[r2SCAN+rVV10] trigonal Ta2C(10-10) on top of hexagonal AlN(10-10) (remark: this method failed a lab check: work of separation): W_sep = 4.50 J/m2
[DFT-r2SCAN] YCu2Al5 [Immm] (remark: the crystal is unstable): exothermicity of the reaction with Mg(s) = 0.19 eV per Mg atom
[DFT-r2SCAN] Ru2Si/Ge(110) stack: interface energy per unit area = 0.430 J/m2
[r2SCAN+rVV10] ReO3-type ScF3(110) on top of rhombohedral LaSb5O12(10-14): W_sep = 0.860 J/m2, minimum interfacial distance = 2.01 Å, dipole potential step across the interface = 1.56 eV
[r2SCAN+rVV10] L12 ScRh3(110) on top of trigonal Sb2Te(0001): W_sep = 2.73 J/m2, minimum interfacial distance = 2.53 Å, contact potential across the interface = 0.109 eV
[r2SCAN with HSE06 band edges] HfO2–Ba3Pt interface (remark: a learned potential made the glass; doubtful): hole barrier height = 4.64 eV
[r2SCAN+rVV10] face-centered cubic Au(110) on top of orthorhombic BiInO3(010), fit 2: minimum interfacial distance = 2.16 Å, dipole potential step across the interface = 0.231 eV
[r2SCAN+rVV10] tetragonal KrF2(112) on top of cubic BeS(110): W_sep = 1.54 J/m2, minimum interfacial distance = 1.42 Å, dipole potential step across the interface = 1.45 eV
[HSE06 with r2SCAN's spin-orbit shift] vertical HfS2/PtSe2 heterostructure of monolayers: calculated band gap Eg of PtSe2 = 1.74 eV, calculated band gap Eg of HfS2 = 2.01 eV
[r2SCAN+rVV10] body-centered cubic Ta(100) on top of orthorhombic Bi2TeO6(010) (remark: this method failed a lab check: work of separation): W_sep = 5.03 J/m2
[DFT-r2SCAN] Li2CaZn4 [I4/mmm]: calculated electronic band gap = 0.00 eV
[r2SCAN+rVV10] orthorhombic VB(001) on top of t-ZrO2(100), fit 2 (remark: this method failed a lab check: work of separation): W_sep = 1.99 J/m2